r2SCAN molecular dynamics gives the recoil ejection of Mo from the surface of initially adsorbate-free Mo(110) slab with N added at an areal density of 4.8 nm⁻² (outward normal kick of 10.45 eV, Mo site with 10 Mo-Mo and 2 Mo-N bonds to the surface, 0.94 Å down from the uppermost atom, 0.84 nm² surface cell at 0 K, one trajectory) a maximum restoring force F_max on Mo of 3.62 eV/Å, a height gained by the molybdenum atom at the force maximum of 0.49 angstrom, a polar emission angle as the Mo comes clear of the surface of 36 degrees, a kinetic energy of the outgoing molybdenum atom transverse to the surface normal as it comes free of 0.16 eV, a kinetic energy of the substrate when Mo clears the surface of 1.57 eV and a max. displacement in the slab as the Mo gets clear of 1.37 angstrom.